compound	space group	system	functional	result
MnFe	Pm-3m	+3% uniaxial strain along [111]	LDA	DOS near EF (about ±0.2 eV) 1.212 states/eV per atom; average electron speed at the Fermi level 2.934 10⁵ m/s; degree of spin polarisation around EF 50.72 %; highest spin moment of any atom 1.643 μB
Ga4AlSb5	I-4m2	-	LDA	formation energy from the elements -0.2 eV/atom
TaNbP4	#8	-	GGA-PBEsol	smallest first-neighbour distance of niobium 2.554 Å; longest Nb bond length in the first coordination shell 3.246 Å
TaMoS4	-	sheet, on the lattice of TaMoSe4	GGA-PBE	nearest-neighbor distance averaged over all atoms 2.468 Å; z_max − z_min of the atomic positions 3.043 Å; mean bond length between the S site and its 3 nearest neighbours 2.479 Å
VP2O7	P21	+2.4% biaxial strain in the (100) plane	GGA-PBE	longest P bond length in the first coordination shell 1.626 Å; relative change in the (100) interplanar spacing -0.980 %
Fe9Ga2Si	I4/mmm	-	vdW-DF-cx	DOS near EF (about ±0.4 eV) 0.934 states/eV per atom; degree of spin polarisation around EF -28.10 %; highest spin moment of any atom 2.466 μB
Zr3Cu4Ge2	#189	-1% uniaxial strain along [1-100]	PET-MAD-S 1.6 (machine-learned potential)	volume per atom 16 Å3/atom
TaMoS3Te	P3m1	-	LDA	formation energy from the elements -0.9 eV/atom